Within G0W0@ωB97X-D3(BJ)//ωB97X-D3(BJ), gaseous VOBr2 (name: dibromooxovanadium) (remark: not checked against measurements) is found to have an ionization energy of occupied level 7, counted from the highest, degenerate levels grouped of 13.0 eV, an ionization energy of occupied level 8, counted from the highest, degenerate levels grouped of 13.2 eV, an ionization energy of occupied level 9, counted from the highest, degenerate levels grouped of 14.2 eV, an ionization energy of occupied level 10, counted from the highest, degenerate levels grouped of 14.3 eV, an ionization energy of occupied level 11, counted from the highest, degenerate levels grouped of 24.3 eV and an ionization energy of occupied level 12, counted from the highest, degenerate levels grouped of 29.1 eV.

Within r²SCAN, the complex formed by an interstitial lithium atom and a copper dopant on a zinc site in zincite (zinc oxide) (charge +1, C1 symmetry, local vibrational mode: the 2nd highest of 2, mostly of atoms other than the defect's Li, in a phonon gap) is found to have a mode kinetic energy fraction on O at 1.88 Å from the defect's Li of 0.52, a kinetic energy distribution (KED) fraction for one oxygen atom in the vicinity of the defect of 0.12, a kinetic energy fraction of the mode localized on a Zn neighbor at 2.47 Å from the defect Li of 0.11 and a kinetic energy fraction of the mode localized on a Zn neighbor at 2.48 Å from the defect Li of 0.10.

a Si dangling bond (backed by two Ge and one O) near the interface of HfO2/SiO2 on Si0.75Ge0.25(001) strained to Si (0.4 Å into the Si0.75Ge0.25 from interface 4, the lower (001) face of Si0.75Ge0.25 against SiO2, total charge 0, reaction: Si• + H2 → Si-H + H) was studied in HSE06 (remark: one path at one site in one model; this method missed its lab check), where its total-energy change from separated reactants to separated products equals 0.89 eV.

Within r2SCAN ΔSCF on r2SCAN+rVV10 geometries, a surface O atom (bonded to 3 La, and to Zr of the adsorbate; 0.3 Å below the adsorbate-free surface's top heavy atom) beside the adsorbed product of the step O-Zr(NEtMe)3* + H2O → O-Zr(NEtMe)2(OH)* + HNEtMe (earlier: Zr(NEtMe)4 binds at O-H and loses NEtMe as HNEtMe) on hydroxylated hexagonal La2O3(0001), with 10.0 OH per nm² (coverage 0.83 per nm²) (remark: its lab check passed, but had no case like this; one of several forms of this termination; the surface is metastable, as it has a lower form; the substrate's O line converged slowly; the product may have lower forms; a little less sure, as it converged slowly) is found to have an O 1s core-level shift with respect to the substrate line of 1.08 eV and a core-hole screening contribution to the O 1s BE shift relative to the substrate signal of 0.24 eV.